orthorhombic ZrBr4 (Cmmm)
functional: r2SCAN+rVV10
net spin moment: 0.00 μB per atom

L12 YPd3
functional: DFT (PBE)
net spin moment: 0.00 μB per atom

Os2PtBe (F-43m)
functional: r2SCAN meta-GGA
net spin moment: 0.00 μB per atom

NaSrNi2N2 (Pmmm)
functional: r2SCAN+rVV10
net spin moment: 0.00 μB per atom

monoclinic Ge4Te3I2 (Cm)
functional: r2SCAN+rVV10
net spin moment: 0.00 μB per atom

tetragonal FePdBe2 (I4/mmm)
functional: r2SCAN meta-GGA
net spin moment: 0.61 μB per atom

tetragonal SrMg3Ga (P4/nmm)
functional: r2SCAN meta-GGA
net spin moment: 0.00 μB per atom

orthorhombic ordered NaAlSe0.5S1.5 (Fmm2)
functional: r2SCAN meta-GGA
net spin moment: 0.00 μB per atom